| compound | space group | system | functional | remark | result | expt. |
|---|---|---|---|---|---|---|
| La2PdZn | P2_1/m | Ga substitutional on Zn, 1 of 8 replaced | HISS | - | density of states N(E) averaged over approximately E_F ± 0.4 eV 0.699 states/eV per atom | - |
| MgLaPtIn3 | Pmma | - | DFT-PBEsol | - | density of states N(E) averaged over approximately E_F ± 0.4 eV 0.368 states/eV per atom | - |
| In4AlGaTe2Se4 | Cm | - | HSE06+D3 | - | Ga–neighbour distance averaged over the 4 closest atoms 2.581 angstrom; Al–neighbour distance averaged over the 4 closest atoms 2.651 angstrom | - |
| HfZrTi4N6 | Cm | - | MS2 | - | density of states N(E) averaged over approximately E_F ± 0.4 eV 0.392 states/eV per atom | - |
| Ti4FePd3(110) slab | P4/mmm | slab thickness = 10.0 Å | DFT-r2SCAN | - | workfunction 4.11 eV | - |
| cubic BaZrO3 | - | Pd substitutional on Zr, 1 of 8 replaced | r2SCAN0 | - | theoretical maximum gap around the Fermi energy 3.777 eV; theoretical energy gap between occupied and unoccupied states 3.777 eV | undoped BaZrO3 (cubic perovskite, Pm-3m): band gap = 5.33 eV |
| Sr2TiRuO6 | Fm-3m | - | HSE03 | - | density of states N(E) averaged over approximately E_F ± 0.4 eV 0.180 states/eV per atom; DOS spin polarization near E_F -100 %; largest single-site spin moment (m_max) 1.294 μB | - |
| NbV3O8 | Pm | - | DFT (LDA) | - | density of states N(E) averaged over approximately E_F ± 0.4 eV 0.515 states/eV per atom; DOS spin polarization near E_F 89.01 %; largest single-site spin moment (m_max) 1.357 μB | - |
| TaRu2(001) slab | I4_1/amd | slab thickness = 18.0 Å | BEEF-vdW | - | workfunction 5.04 eV | - |
| Cr9Li2Si16 | P1 | two solute atoms far from each other | DFT-r2SCAN | - | M_tot per cell 6 μB; largest single-site spin moment (m_max) 0.933 μB; defect pairing energy (negative when pairing is favourable) 0.153 eV | - |
| Hf4NiAl | P4/mcc | (101) surface, 8.1 Å film | DFT (LDA) | - | workfunction 3.54 eV | - |
| MnFe3Co2 | Cmmm | - | PET-OMat-S (machine-learned potential) | - | lowest optical phonon frequency at Γ (imaginary shown as negative) 138.9 cm^-1 | - |
| Mo6C5 | C2/m | - | PET-MAD-S 1.6 (machine-learned potential) | - | E_f -0.05 eV per atom | - |
| RaBiO2I | C2/c | - | CAM-B3LYP | - | theoretical maximum gap around the Fermi energy 6.706 eV; theoretical energy gap between occupied and unoccupied states 6.706 eV | - |
| V5GaGe2 | I4/mcm | (101) surface, 4.3 Å film | DFT-r2SCAN | - | average nearest-neighbor distance 2.439 angstrom; slab thickness between the outermost nuclei 2.794 angstrom; shortest interatomic distance 2.296 angstrom | - |
| Y3NiAl3Ge2 | P31m | neutral Ge-on-Al antisite, vs. pure elements, 27 atoms/cell | DFT-HSE06 | doubtful: it includes the strain energy of another functional's geometry | formation energy E_f 0.34 eV | - |
| Sc3AgIn2(10-10) slab | P-3m1 | slab thickness = 8.5 Å | DFT-HSE06 | - | density of states N(E) averaged over approximately E_F ± 0.2 eV 0.612 states/eV per atom | - |
| Hf2TaAu | P4/mmm | (110) surface, 9.5 Å film | PET-MAD-S 1.6 (machine-learned potential) | - | γ_surf 1.96 J m⁻² | - |
| La2PtCu3Al4 | C222 | Sn substituting for Al (site 2 of 3), 1 in 12 | PET-OMat-S (machine-learned potential) | - | energy of substitution -0.20 eV | - |
| Cd8Se5Te3 | P3m1 | - | DFT-HSE06 | - | cell length a 4.458 angstrom; lattice parameter c 29.11 angstrom | - |
| Ga8Al2N4As5P | Pm | - | DFT-HSE06 | doubtful: it includes the strain energy of another functional's geometry | E_f -0.24 eV per atom | - |
| Fe4PtPd | F-43m | Mn substitutional on Fe, 1 of 16 replaced | DFT-PBEsol | - | density of states N(E) averaged over approximately E_F ± 0.4 eV 0.904 states/eV per atom; DOS spin polarization near E_F -0.94 %; M_tot per cell 38.72 μB; largest single-site spin moment (m_max) 2.376 μB | - |
| Nb4W3C3N4 | P3m1 | Zr substitutional on W (site 3 of 3), doped with 8.33% zirconium | r2SCAN+rVV10 | - | density of states N(E) averaged over approximately E_F ± 0.4 eV 0.212 states/eV per atom | - |
| Fe3Co2(001) slab | I4/mmm | slab thickness = 21.1 Å | DFT-PBEsol | - | magnetic moment 2.33 μB/atom | - |